First-principles data

vdW-DF3-opt1 gives an iridium-on-germanium substitution (10-fold site) in orthorhombic Ge3Nb5 in Fmmm, orthorhombic (1/12 substitution) a density of states within about 0.4 eV of the Fermi level of 0.493 states/eV per atom.
PBEsol predicts that a germanium-on-bismuth substitution in tetragonal AsBiCs2Sr2 in P4mm, tetragonal (1/4 substitution) has a calculated widest gap near the Fermi level of 0.536 eV and a calculated gap between filled and empty levels of 0.000 eV.
PET-OMat-S (machine-learned potential) predicts that a neutral vacant indium site (site 2 of 2) in trigonal Al3GaIn2P6 in P3m1, trigonal (relative to the pure elements, supercell of 36 atoms) has a formation energy of 3.57 eV.
r2SCAN predicts that Li3OsO4 in C2/m (remark: not the ground state) has a formation energy of -1.76 eV per atom.
PBEsol gives a silicon-on-tin substitution in monoclinic CCaLa2Sn in P2/m, monoclinic (1/6 substitution) a substitution energy of 1.12 eV.
r2SCAN gives the (001) surface of orthorhombic FeNb8 in Fmmm, orthorhombic (d_slab = 13.6 Å) a surface energy of 2.38 J/m².
PBEsol predicts that a neutral Se vacancy (site 3 of 3) in Cd4Se3Te in Pm (32-atom cell, from the pure elements) has a formation energy of 2.70 eV.
MACE-MPA-0 (machine-learned potential) predicts that the (100) surface of monoclinic Al8Mo2W in C2/m, monoclinic (d_slab = 4.5 Å) has a surface energy of 2.04 J/m².
r2SCAN predicts that Ba substituting for Ca (next to 8 Ge and 4 Pt) in Ca2PtGe3 in P6/mmm (1 in 8) has a density of states within about 0.4 eV of the Fermi level of 0.268 states/eV per atom.
r2SCAN predicts that NiBiTe in P3m1 has a formation energy of -0.16 eV per atom.
PBEsol+DMFT predicts that a silicon-on-aluminum substitution in inverse Heusler AlCoFe2 (1/8 substitution) has a largest lasting moment of a d shell in the paramagnet of 2.411 μB and a largest instantaneous moment of a d shell of 2.666 μB.
PBEsol predicts that a selenium-on-aluminum substitution in calcium titanate-type Al2MgO4 (1/12 substitution) has a substitution energy of 9.14 eV.
SOGGA predicts that monoclinic PtS6SnTa in Cm, monoclinic has a density of states within about 0.2 eV of the Fermi level of 0.410 states/eV per atom.
r2SCAN gives the (100) surface of Hf2Al in I4/mcm (16.9 Å film) a density of states within about 0.2 eV of the Fermi level of 0.829 states/eV per atom.
r2SCAN predicts that a titanium-on-niobium substitution in orthorhombic FKNb2O6Sr in Immm, orthorhombic (1/8 substitution) has a lattice constant a of 3.846 Å, a lattice constant b of 7.655 Å, a lattice constant c of 22.53 Å, a mean distance from the doped site to its 5 nearest neighbours of 1.931 Å and a change in volume per atom of -0.210 %.
r2SCAN predicts that the (010) surface of SrInSn4 in Immm (7.0 Å film) has a density of states within about 0.2 eV of the Fermi level of 0.391 states/eV per atom.
r²SCAN+D3(BJ) predicts that NbPtS3Se in Pm has a lattice constant a of 5.693 Å, a lattice constant b of 3.475 Å and a lattice constant c of 5.917 Å.
MACE-MPA-0 (machine-learned potential) predicts that neutral barium on the zirconium site in trigonal Ba3O9TaZr2 in P-3m1, trigonal (relative to the pure elements, supercell of 30 atoms) has a formation energy of 2.93 eV.
HSE06+D3(BJ) gives rhombohedral MoSSe9Ta4 in R3m, rhombohedral a density of states within about 0.4 eV of the Fermi level of 0.443 states/eV per atom.
HSE03 predicts that tetragonal Ba3Mg2Zn in P4/mmm, tetragonal has a density of states within about 0.4 eV of the Fermi level of 0.818 states/eV per atom.
r2SCAN predicts that tetragonal Mg5NiZn4 in P4/mmm, tetragonal has a volume of 16.4 Å³ per atom.
HSE06 gives an indium-on-cadmium substitution in tetragonal ordered Cd0.25Hg0.5Zn0.25Te in P-4m2, tetragonal (1/4 substitution) a calculated widest gap near the Fermi level of 0.583 eV and a calculated gap between filled and empty levels of 0.000 eV.
LDA gives a neutral vacant tellurium site in rhombohedral Te2Ti in R-3m, rhombohedral (supercell size: 36 atoms, chemical potential limit: Ti-rich) (remark: doubtful: it includes the strain energy of another functional's geometry) a formation energy of 0.90 eV.
rVV10 gives a neutral vacant tin site (site 2 of 5) in trigonal ordered SnS1.2Se0.8 in P3m1, trigonal (45 atoms per supercell) a calculated gap between filled and empty levels of 0.000 eV.
HSE06 gives a neutral vacant oxygen site (site 2 of 3) in monoclinic O3PbSn in C2/c, monoclinic (40 atoms per supercell) a mean outward shift of the defect site's first shell of neighbours of -0.073 Å and a largest shift of a host atom of 0.529 Å.
vdW-DF-C09 predicts that an oxygen-on-nitrogen substitution (site 2 of 2) in monoclinic N6Sc5Zr in C2/m, monoclinic (1/18 substitution) (remark: doubtful: it includes the strain energy of another functional's geometry) has a substitution energy of -2.08 eV.
PET-OMat-S (machine-learned potential) gives monoclinic FeMnNi8Pt2 in C2/m, monoclinic a transverse speed of sound in a polycrystal of 2.843 km/s and an elastic Debye temperature of 410.4 K.
LDA predicts that cubic AlPtTcTi in F-43m, cubic has a formation energy of -0.85 eV per atom.
r²SCAN+D3(BJ) gives a zirconium-on-tantalum substitution in cubic KO3Ta in Pm-3m, cubic (1/8 substitution) (remark: doubtful: it includes the strain energy of another functional's geometry) a substitution energy of 1.32 eV.
PBEsol predicts that Sb substituting for Sn (site 4 of 4) in Pd3Au4AgSn8 in P-3m1 (1 in 24) has a density of states within about 0.4 eV of the Fermi level of 0.360 states/eV per atom.
r2SCAN predicts that the (001) surface of orthorhombic GeSi2 in Pmna, orthorhombic (hydrogen-terminated film, 8.3 Å thick) has an ionization potential of 5.00 eV.
r2SCAN gives rhombohedral ordered Hf0.25Zr0.125Ti0.625N in R3m, rhombohedral a density of states within about 0.4 eV of the Fermi level of 0.382 states/eV per atom.